Q: What does ωB97X-D3(BJ) give for the reactant adduct in the vapor-phase ligand-exchange step TiH3Br + SiH4 → TiH4 + SiH3Br (in the singlet electronic state)?
A: The H-Si Mayer bond order (additional bond between the two reactants) is 0.29 and the total Hirshfeld charge on the first reactant's atoms is -0.15 e.